the reaction Ti(cyclo[CCHCHCHCH])* → Ti* + cyclo[CCHCHCHCH]* on Si-terminated C49-TiSi2(021) (axes a < c < b)
functional: harmonic transition-state theory on rev-vdW-DF2
remark: this method missed its lab check on barriers
log10(k_f/s⁻¹) at 200 °C: -10.9
log10(k_f/s⁻¹) at 300 °C: -6.7
log10(k_f/s⁻¹) at 400 °C: -3.7
log10 of the reverse rate constant in s⁻¹ at 300 °C, per site at unit coverages: 5.0

loss of one H atom from adsorbed CHCHCHCHCHO to the Ru(0001) surface, leaving CHCHCCHCHO* and H*
functional: harmonic transition-state theory on RPBE//rev-vdW-DF2
log10(k_f/s⁻¹) at 200 °C: 10.8
log10(k_f/s⁻¹) at 300 °C: 11.2
log10(k_f/s⁻¹) at 400 °C: 11.5
log10 of the reverse rate constant in s⁻¹ at 300 °C, per site at unit coverages: 7.8